Q: What does DFT-PBE give for Y2GaAlO6 [P-6m2, hexagonal]?
A: The orientationally averaged effective hole mass (harmonic average) is 1.183 mₑ.

Q: What does PBE+D3(BJ) give for ScVAs2Br2 [Pm] (+1.5% uniaxial strain along [010], other dimensions held) (remark: doubtful)?
A: The orientationally averaged effective hole mass (harmonic average) is 1.963 mₑ.

Task: estimate the mBJ result for Mg4GeSiO8 [P3m1].
Answer: orientationally averaged effective hole mass (harmonic average) 4.445 mₑ

Task: estimate the DFT-r2SCAN result for AgHgSbS3 [Cc, monoclinic].
Answer: orientationally averaged effective hole mass (harmonic average) 0.765 mₑ

Q: What does DFT-PBEsol give for Al2GaBAs4 [P-42m, tetragonal] (biaxially strained by +1.2% in the (001) plane)?
A: The orientationally averaged effective hole mass (harmonic average) is 0.163 mₑ, the energy difference ΔE with respect to the unstrained lattice is 2.393 meV/atom and the half-trace of the in-plane stress tensor (compression negative) is 1.554 GPa.

Q: What does MS2 give for InAlP2 [P-4m2, tetragonal]?
A: The orientationally averaged effective hole mass (harmonic average) is 0.305 mₑ.

Q: What does AM05 give for Ag3AsO3 [R3c, rhombohedral]?
A: The orientationally averaged effective hole mass (harmonic average) is 1.151 mₑ.

Task: estimate the DFT-PBEsol result for In7AlP7As [Pm, monoclinic].
Answer: orientationally averaged effective hole mass (harmonic average) 0.140 mₑ

Task: estimate the DFT-PBEsol result for Ba2PbTiO6 [Fm-3m, cubic] (remark: doubtful).
Answer: orientationally averaged effective hole mass (harmonic average) 1.120 mₑ

Q: What does DFT-PBEsol give for cubic SrSnO3 [Pm-3m] (remark: doubtful)?
A: The orientationally averaged effective hole mass (harmonic average) is 0.978 mₑ.

Task: estimate the DFT-PBE result for CdZnSnO4 [Pmma, orthorhombic] (biaxially strained by +0.8% in the (001) plane) (remark: doubtful).
Answer: orientationally averaged effective hole mass (harmonic average) 3.247 mₑ

Task: estimate the mBJ result for Pb2ZrHfO6 [Cm, monoclinic] (remark: doubtful).
Answer: orientationally averaged effective hole mass (harmonic average) 0.959 mₑ